Simulation summary

## monolayer of MoS2, one impact of a neutral 5 eV H atom, incident along the normal, aimed at a point 0.1 Å from the highest Mo atom, on a line that passes 1.77 Å from S at the top and 1.80 Å from S at the top, slab at 0 K
r2SCAN molecular dynamics results
remark: one trajectory, not a mean
final E_k(remaining atoms) at t = 86 fs: 0.15 eV
final potential energy gain after 86 fs: 0.13 eV
energy transferred to the surrounding solid, modelled by damping, over the full 86 fs trajectory: 0.00 eV

## bare W(100), one impact of a neutral 15 eV He atom, incident along the normal, on a line that passes 1.21 Å from W at the top and 1.58 Å from W at the top, slab at 0 K
r2SCAN molecular dynamics results
remark: one trajectory, not a mean
final E_k(remaining atoms) at t = 119 fs: 2.11 eV
final potential energy gain after 119 fs: 2.03 eV
energy transferred to the surrounding solid, modelled by damping, over the full 119 fs trajectory: 0.28 eV

## bare silicon (100) with p(2×2) dimer buckling, one impact of a neutral 25 eV Ar atom, incident along the normal, on a line that passes 1.79 Å from Si at the top and 0.84 Å from Si 1.4 Å below the top, slab at 0 K
r2SCAN molecular dynamics results
remark: one trajectory, not a mean
final E_k(remaining atoms) at t = 463 fs: 6.96 eV
final potential energy gain after 463 fs: 8.88 eV
energy transferred to the surrounding solid, modelled by damping, over the full 463 fs trajectory: 8.33 eV

## bare (111) face of Cu, one impact of a neutral 25 eV O atom, normal incidence, aimed 0.1 Å from the topmost Cu atom, impact parameters 0.10 Å to top-layer Cu and 1.36 Å to Cu lying 2.1 Å below the top, slab temperature 0 K
r2SCAN molecular dynamics results
remark: one trajectory, not a mean
final E_k(remaining atoms) at t = 172 fs: 4.94 eV
final potential energy gain after 172 fs: 7.16 eV
energy transferred to the surrounding solid, modelled by damping, over the full 172 fs trajectory: 3.85 eV